Calculated properties

Ba$_2$FeH$_6$ in Fm$\bar{3}$m, No. 225 by WC => elastic stiffness coefficient c$_{44}$ 17.79 GPa, polycrystalline Poisson's ratio ν (Hill average) 0.297, longitudinal acoustic velocity (polycrystalline average) 4.037 km s⁻¹, speed of sound (shear waves, polycrystal) 2.169 km s⁻¹, elastic Debye temperature θ$_D$ 305.9 K
MgCd$_3$S$_4$ in R3m, No. 160 by PBEsol => static dielectric constant 8.9
HfAsP in P4/nmm, No. 129 by PET-OMat-S (machine-learned potential) => frequency of the lowest Γ-point optical mode (negative values denote imaginary frequencies) 59.70 cm^-1
orthorhombic Ba1 Li2 P2 Sr1 in Imm2 by PBEsol => E$_{form}$ -0.97 eV atom⁻¹
CsLiZnTe$_2$ in I$\bar{4}$m2, No. 119 by PBEsol => elastic stiffness coefficient c$_{13}$ 13.90 GPa, elastic stiffness coefficient c$_{33}$ 32.72 GPa, elastic stiffness coefficient c$_{44}$ 14.95 GPa, polycrystalline Poisson's ratio ν (Hill average) 0.233, longitudinal acoustic velocity (polycrystalline average) 2.896 km s⁻¹, speed of sound (shear waves, polycrystal) 1.709 km s⁻¹
Tl$_2$SCl$_4$IBr in I4mm, No. 107 by r2SCAN => E$_{form}$ -0.61 eV atom⁻¹
MgHgZn2Te2Se2 in C2 by HSE06 => longitudinal acoustic velocity (polycrystalline average) 3.646 km s⁻¹, speed of sound (shear waves, polycrystal) 1.883 km s⁻¹, elastic Debye temperature θ$_D$ 205.7 K
KLa$_2$NbO$_6$ in C2/m, No. 12 by PET-OMat-S (machine-learned potential) => average volume per atom 16.2 Å3/atom
NaLi2BrI2 in I4/mmm, at 3 GPa by PBEsol (remark: without LO-TO splitting) => top zone-centre optical mode 223 cm^-1
Nb3Ru4Cu in I4/mmm by HSE06 (remark: without LO-TO splitting) => top zone-centre optical mode 288 cm^-1
Sb$_4$Se$_3$ in Pnma, No. 62, at 1 GPa by rVV10 => average volume per atom 31.0 Å3/atom
CsCl-type RuAl, +1.5% biaxial strain in the (110) plane by HSE06 (remark: without LO-TO splitting) => top zone-centre optical mode 321 cm^-1
Ge$_2$SSe in I4$_1$/amd, No. 141 by SCAN => E$_{form}$ -0.18 eV atom⁻¹
Pb2O3 in P21/c, at 8 GPa by PBEsol => frequency of the lowest Γ-point optical mode (negative values denote imaginary frequencies) 46.45 cm^-1
AgPbCl3 in Pm by HSEsol => average volume per atom 31.7 Å3/atom
HfTiGe$_4$ in Amm2, No. 38 by PET-OMat-S (machine-learned potential) => E$_{form}$ -0.44 eV atom⁻¹
Li$_2$CdThTe$_4$ in P2/m, No. 10 by CAM-B3LYP => average volume per atom 30.0 Å3/atom
LuSi2NbO8 in I-4 by r2SCAN => average volume per atom 9.8 Å3/atom
Sn2GeSSe5 in P3m1 by r2SCAN => calculated VBM–CBM gap 0.27 eV
Sc$_2$PbS$_4$ in R$\bar{3}$m, No. 166 by BEEF-vdW (remark: without LO-TO splitting) => top zone-centre optical mode 303 cm^-1
In$_2$TlAl$_2$Sb$_5$ in Imm2, No. 44, at 3 GPa by r2SCAN+D3(BJ) => average volume per atom 30.9 Å3/atom
Ag$_2$GaBSe$_3$S in P1, No. 1 by HSE06 => average volume per atom 21.2 Å3/atom
La$_4$Ni$_3$PtZn$_2$ in Cm, No. 8 by PBEsol => E$_{form}$ -0.48 eV atom⁻¹
Co$_2$HfGe$_2$ in I4/mmm, No. 139 by HSE12s => density of electronic states g(E) within roughly 0.2 eV on either side of the Fermi level 0.311 states/eV per atom